DFT results

[r2SCAN ΔSCF on r2SCAN+rVV10 geometries] bare Si(100), with buckled dimers (p(2×2)), F atom (bonded to C, and to Si of the surface) of intact adsorbed CH3F, coverage 0.85 per nm² (remark: not checked against measurements): initial-state part of BE(F 1s) − BE(1s of C-bonded F in CH3F gas) = 3.05 eV
[r2SCAN ΔSCF on r2SCAN+rVV10 geometries] (0001) face of ruthenium with 25% of its hcp hollows filled by oxygen in a 2×2 superstructure, F atom (bonded to C; one of 3 alike) of intact adsorbed CF3COOH, adsorbed at an areal density of 0.99/nm² (remark: not checked against measurements): initial-state term of ΔEB(F 1s) relative to F attached to C in CF3COOH gas, after adding the work function Φ of the adsorbate-free surface = 0.26 eV
[r2SCAN ΔSCF on r2SCAN+rVV10 geometries] hydroxylated α-Al2O3(0001), with 15.3 bridging OH per nm², F atom (bonded to Br; accepting 2 H bonds from O; one of 3 alike) of intact adsorbed BrF3, coverage 0.73 per nm² (remark: not checked against measurements): initial-state part of the F 1s shift (relative to F bonded to Br in gaseous BrF3, 1.83 Å from its heavy neighbour) = -1.29 eV
[r2SCAN ΔSCF on r2SCAN+rVV10 geometries] pristine (0001) facet of β-phase Si3N4, F atom (in F4W; bonded to W; one of 3 alike) of reacted WF6 (split into F4W (on N and Si) and 2 × F (on Si)), adsorbed at an areal density of 0.67/nm² (remark: not checked against measurements; the surface is metastable, as it has a lower form; other products may be lower): initial-state part of BE(F 1s) − BE(1s of W-bonded F in WF6 gas) = 0.43 eV
[r2SCAN ΔSCF on r2SCAN+rVV10 geometries] bare Cu(111) surface, F atom (bonded to C; one of 3 alike) of intact adsorbed CF3COOH, adsorbed at an areal density of 1.14/nm² (remark: not checked against measurements): initial-state term of ΔEB(F 1s) relative to F attached to C in CF3COOH gas, after adding the work function Φ of the adsorbate-free surface = 0.32 eV
[r2SCAN ΔSCF on r2SCAN+rVV10 geometries] TiN(111) with a mixed O/OH termination (O:OH = 2:1) filling all sites of the next N layer, F atom (in F4S, which has no bond to the surface; bonded to S; accepting an H bond from O; one of 2 alike) of reacted SF6 (split into F4S (with no bond to the surface) and 2 × F (on Ti)), adsorbed at an areal density of 1.08/nm² (remark: not checked against measurements; an idealized termination; other products may be lower): initial-state term of ΔEB(F 1s) relative to F attached to S in SF6 gas, after adding the work function Φ of the adsorbate-free surface = -2.88 eV
[r2SCAN ΔSCF on r2SCAN+rVV10 geometries] α-cristobalite SiO2(101) slab with single (Q3) silanols at a coverage of 4.9 nm⁻², F atom (in F4HOW; bonded to W; one of 4 alike) of the adsorbed product of the step O-WF5* + H2O → O-WF4(OH)* + HF (earlier: WF6 binds at O-H and loses F as HF), adsorbed at an areal density of 0.61/nm² (remark: not checked against measurements; the product may have lower forms): initial-state part of BE(F 1s) − BE(1s of W-bonded F in WF6 gas) = -1.27 eV